## ruthenium metal (Ru) (Fm-3m, No. 225), Ru-site Mo at the (111) ISF, relative to the bulk site
r²SCAN (VASP) results
remark: not checked against measurements
relative energy of the site with local hexagonal stacking at a distance of 1.1 Å from the middle of the fault: -0.012 eV
relative energy of the site with local cubic stacking at a distance of 3.2 Å from the middle of the fault: 0.006 eV
relative energy of the site with local cubic stacking at a distance of 5.4 Å from the middle of the fault: -0.013 eV
relative energy of the site with local cubic stacking at a distance of 9.8 Å from the middle of the fault: 0.012 eV

## SiO2 on Si3N4, model's 24 Si atoms bonded to four O in the amorphous SiO2 in a stack
PBEsol on HSE06 geometries results
remark: atoms' shifts narrowly missed their lab check; one small model of the interface; the frozen core made Si's shifts 12% too large in test molecules; includes this model's interface dipole
mean Si 2p chemical shift (initial state) from the average binding energy in the bulk-like region of the amorphous Si3N4: 0.52 eV
minimum initial-state Si 2p core-level shift relative to the mean line inside the amorphous Si3N4: 0.12 eV
Si 2p ΔBE_max (initial state, vs. a-Si3N4 interior mean): 0.94 eV

## W in place of one Co atom 0.1 Å below the Co/Si-terminated CoSi(100) surface
RPBE on rescaled rev-vdW-DF2 geometries results
remark: the same calculation in rev-vdW-DF2 missed its lab check on pure metals; the clean slab may be magnetic
substitution energy ΔE_sub (W source: solid W, Co sink: bulk ferromagnetic Co): 2.06 eV

## a-Al2O3/a-InGaZn4O7 interface with a nearby oxygen vacancy, 1.9 Å deep in a-Al2O3, measured from interface 1
HISS results
remark: one site in one model; one charge is only metastable; a lower structure may be missing; the same calculation in HSE06 missed its lab check
ε(+2/0) − E_VBM, a-InGaZn4O7: 4.76 eV